AgIrVO6 in P-31c by DFT (r2SCAN) -> field gradient Vzz (O) 5.65 ×10²¹ V/m², field gradient's asymmetry (O) 0.69, quadrupole coupling size (O) 3.50 MHz, highest NQR line (O) 0.973 MHz
Mg30FeNbO32 in P4/mmm by r²SCAN+U shifted to the HSE06 gap -> calculated onset above band gap 0.04 eV, onset of direct absorption at 10 per μm 6.66 eV, direct absorption at 589 nm 0.00 per μm, efficiency of an ideal solar cell 0.5 μm thick by direct absorption 3.2 %
LiGdSe2 in R-3m by DFT (r2SCAN) -> bulk over shear modulus 1.71, longitudinal sound speed 3.68 km/s, transverse sound speed 2.11 km/s, mean sound speed 2.34 km/s, Debye temperature 243 K, minimum lattice thermal conductivity 0.53 W/(m K)
Sc2Pd9Pt in P4/mmm by DFT (r2SCAN) -> interband ε2 (0.5 eV) 73, interband ε2 (0.75 eV) 58, interband ε2 (1 eV) 51, interband ε2 (1.25 eV) 34, interband ε2 (1.5 eV) 27, interband ε2 (2 eV) 17
Na2CaCoCl6 in R3 by r²SCAN+U -> nearest neighbours (Co–Cl) 2.46 Å, nearest neighbours (Ca–Cl) 2.70 Å, nearest neighbours (Na–Cl) 2.72 Å
CaGaN in P4/nmm by DFT (r2SCAN) -> mean Bader charge (Ca) 1.46 e, mean Bader charge (Ga) 0.31 e, mean Bader charge (N) -1.77 e
Nb3Te2 in P2_1/m by DFT (r2SCAN) -> shear modulus 47.0 GPa, Young's modulus 120 GPa, Poisson ratio 0.28, density 7.85 g/cm³, hydrostatic bulk modulus 90.5 GPa, universal anisotropy index 0.54
Zr6Ni2N in C2/m by DFT (r2SCAN) -> field gradient Vzz (Ni) 5.93 ×10²¹ V/m², field gradient's asymmetry (Ni) 0.69, quadrupole coupling size (Ni) 23.2 MHz, highest NQR line (Ni) 12.5 MHz, field gradient Vzz (N) 0.37 ×10²¹ V/m², field gradient's asymmetry (N) 0.78
Cs2TiI5 in I4mm by r²SCAN+U+rVV10 -> largest spin moment within a sphere 0.91 μB
In2Sn2O7 in Fd-3m by hybrid DFT (HSE06) -> calculated least direct gap 1.98 eV, calculated band gap with spin-orbit coupling 1.96 eV, calculated least direct gap with spin-orbit coupling 1.96 eV
CsRb2CrCl6 in P2_1/c by r²SCAN+U+rVV10 -> site moments (Cr) 2.75 μB
YCo4 in I4/mmm by DFT (r2SCAN) -> formation energy -0.1 eV per atom
Ir2Te3 in R-3c, 193Ir Mössbauer spectrum by DFT (r2SCAN) -> isomer shift against Ir metal (Ir) -0.56 mm/s
Fr2AgNiF6 in I4/mmm by r²SCAN+U -> net magnetic moment 0.1 μB per atom
K2NaSnAs2 in Ibam by r²SCAN+rVV10 -> interband ε2 (0.5 eV) 2.2, interband ε2 (0.75 eV) 0.65, interband ε2 (1 eV) 0.60, interband ε2 (1.25 eV) 3.1, interband ε2 (1.5 eV) 6.7, interband ε2 (2 eV) 9.9
La3Ga4AmO12 in Pm by DFT (r2SCAN) -> electron mass (at 17° from the normal to the ab plane) 5.8 m_e, electron mass (at 17° from a) 8.4 m_e
eta-carbide-type Zr3Zn3O by DFT (r2SCAN) -> elastic constant (C11) 238 GPa, elastic constant (C12) 82.2 GPa, elastic constant (C44) 80.4 GPa
LaAsTe in Pnma by hybrid DFT (HSE06) -> calculated least direct gap 0.48 eV, calculated band gap with spin-orbit coupling 0.39 eV, calculated least direct gap with spin-orbit coupling 0.43 eV
Mg2AgAu in P4/mmm by DFT (r2SCAN) -> bulk modulus 80 GPa
Np2Ti2O5S2 in I4/mmm by DFT (r2SCAN) -> mean Bader charge (Np) 2.05 e, mean Bader charge (Ti) 2.27 e, mean Bader charge (O) -1.24 e, mean Bader charge (S) -1.23 e
BaSn2O3 in C2/c by DFT (r2SCAN) -> electron mass (along b) 0.38 m_e, electron mass (at 2° from a) 0.53 m_e, electron mass (at 2° from the normal to the ab plane) 11 m_e
Cu2MoO4 in Fd-3m by DFT (r2SCAN) -> gap slope with pressure -14.1 meV/GPa, calculated gap slope with log volume 1.76 eV, calculated least direct gap slope with log volume 1.76 eV, hydrostatic bulk modulus 125 GPa
Li4CaP2 in R-3m by DFT (r2SCAN) -> formation energy -1.0 eV per atom
Cu2TiF8 in C2/m by DFT (r2SCAN) -> distance to the next valence band of its spin 0.02 eV